Simulation summary

transition-state theory on r2SCAN+rVV10 predicts that the etch step (*Si)2(*SiH)SiH + H2(g) → (*Si)(*SiH)SiH2 + *SiH (H2 breaking the Si-Si back bond) on dimer-reconstructed Si(100)-(2×1) surface with each dimer atom capped by one H (periodic surface cell, 1.18 nm² in area) (remark: this method missed its lab check on barriers) has a base-10 logarithm of the forward rate per unoccupied site in s⁻¹, from the gas at 1 Torr, 25 °C of -38.2, a base-10 logarithm of the forward rate per unoccupied site in s⁻¹, from the gas at 1 Torr, 250 °C of -20.1 and a base-10 logarithm of the forward rate per unoccupied site in s⁻¹, from the gas at 1 Torr, 600 °C of -10.4.
transition-state theory on HSE06-D3(BJ)//r2SCAN+rVV10 predicts that the reaction Hf-O-H* + GaMe3 → Hf-O-GaMe2* + CH4 (next cycle's ligand exchange; following O-H* + HfCl4 → O-HfCl3* + HCl and then O-HfCl3* + H2O → O-HfCl2(OH)* + HCl and then O-HfCl2(OH)* + H2O → O-HfCl(OH)2* + HCl and then O-HfCl(OH)2* + H2O → O-Hf(OH)3* + HCl; the grafted Hf is bonded to one O and one OH of the surface) on α-cristobalite SiO2(101) with 4.9 single Si-OH groups per nm² (slab model with a 1.63 nm² lateral cell) (remark: r2SCAN+rVV10 missed its lab check on barriers) has a log10 of the rate in s⁻¹ per unoccupied site for gas-phase reactant at 1 Torr crossing the barrier at 100 °C of 0.5, a log10 of the rate in s⁻¹ per unoccupied site for gas-phase reactant at 1 Torr crossing the barrier at 200 °C of 0.3, a log10 of the rate in s⁻¹ per unoccupied site for gas-phase reactant at 1 Torr crossing the barrier at 300 °C of 0.1, a log10 of the rate in s⁻¹ per unoccupied site for gas-phase reactant at 1 Torr crossing the barrier at 400 °C of 0.0, a log10 of the rate constant in s⁻¹ from the adsorbed state at 100 °C of 2.4 and a log10 of the rate constant in s⁻¹ from the adsorbed state at 200 °C of 4.5.
transition-state theory on HSE06-D3(BJ)//r2SCAN+rVV10 predicts that the etch step (*N)2(*NH)Si(OH) + HF(g) → (*N)2(*NH)SiF + H2O(g) (HF replacing OH) on (0001)-oriented β-Si3N4 covered by NH2 and NH species at respective areal densities of 6.0 and 6.0 per nm² (simulation box with 1.50 nm² in-plane area) (remark: r2SCAN+rVV10 missed its lab check on barriers) has a log10 of the forward rate per vacant site (s⁻¹) from the gas at a reactant partial pressure of 1 Torr and 250 °C of -8.8, a log10 of the forward rate per vacant site (s⁻¹) from the gas at a reactant partial pressure of 1 Torr and 600 °C of -4.3, a log10 of the rate constant in s⁻¹ for reaction from the adsorbed state at 25 °C of -18.1, a log10 of the rate constant in s⁻¹ for reaction from the adsorbed state at 250 °C of -5.2 and a log10 of the rate constant in s⁻¹ for reaction from the adsorbed state at 600 °C of 1.7.
transition-state theory on HSE06-D3(BJ)//r2SCAN+rVV10 predicts that the etch step F2(g) → F (on a further Ge and a further Si) + F (on the site's own Si), with the surface's Ge-Si parted (the first reaction of F2 near the Si-Ge dimer bond of (*Ge)2(*GeF)SiF) on Si0.5Ge0.5(100)(2×1) with one F per dimer atom (one Ge at the site coordinated before the step to F at 1.74 Å and Si at 2.40, 2.41 and 2.46 Å, 1.22 nm² simulation cell) (remark: r2SCAN+rVV10 missed its lab check on barriers; another bond may react more easily; one random arrangement of the alloy; the saddle may be that of another motion) has a base-10 logarithm of the forward rate per unoccupied site in s⁻¹, from the gas at 1 Torr, 25 °C of 3.2, a base-10 logarithm of the forward rate per unoccupied site in s⁻¹, from the gas at 1 Torr, 250 °C of 3.4 and a base-10 logarithm of the forward rate per unoccupied site in s⁻¹, from the gas at 1 Torr, 600 °C of 3.6.